Computed values

Formula  Symmetry  Theory  Elastic tensor component C44 [GPa]  Polycrystalline longitudinal elastic wave velocity vl [km s⁻¹]  Transverse elastic wave velocity in the polycrystal [km s⁻¹]  θD from elastic constants [K]
RbO3I  R3m, No. 160  GGA-PBEsol  18.46  3.269  1.935  244.1